| Formula | System | Functional | Remark | Result |
|---|---|---|---|---|
| wurtzite GaN | $\mathrm{S_{N}}$–$\mathrm{Va_{Ga}}$ pair, charge -1, spin 1/2, about C1 symmetry, nucleus: N with 3 Ga at 1.93 to 1.94 Å, with the most spin | r2SCAN on HSE06 geometries | in a test radical the isotropic part was over 25% off the all-electron value | isotropic ¹⁴N hfcc 62.3 MHz; ¹⁴N anisotropic hyperfine constant b (A∥ = a + 2b) 37.9 MHz |
| w-AlN | $\mathrm{S_{N}}$–$\mathrm{Va_{Al}}$ pair, charge 0, spin 1, about Cs symmetry, nucleus: N with 3 Al at 1.88 to 1.89 Å, with the most spin, mean of 2 alike | HSE06 | - | isotropic ¹⁴N hfcc 15.1 MHz; ¹⁴N anisotropic hyperfine constant b (A∥ = a + 2b) 18.7 MHz; ¹⁴N quadrupole coupling constant e²qQ/h 5.45 MHz; asymmetry parameter η 0.04; atomic spin population (Voronoi partitioning) 0.824 electrons; integrated s spin density inside the atomic PAW sphere 0.021 electrons |